SiCO4 [P63mc]
functional: GGA-PBE
remark: doubtful: it includes the strain energy of another functional's geometry
heat of formation: -1.7 eV per atom